{"formula": "reaction SiH3CH3* → SiH2CH3* + H* on Si-terminated IrSi(011) (axes b < a < c) precovered with 8.9 CH3 per nm²", "case": "surface cell area 1.57 nm²", "xc": "harmonic transition-state theory on r2SCAN+rVV10//rev-vdW-DF2", "remark": "the same calculation in rev-vdW-DF2 missed its lab check on clean surfaces' barriers; the layer has a lower arrangement that the search missed; counts from the reactant's rearranged layer; the top may be too high, as its layer is in a higher form than the reactant's", "log10 of the backward rate constant in site⁻¹ s⁻¹ at 300 °C and unit coverages": -14.4, "log10 of the probability of reaction per impinging gas molecule at 300 °C, provided the layer does not block it": -19.0}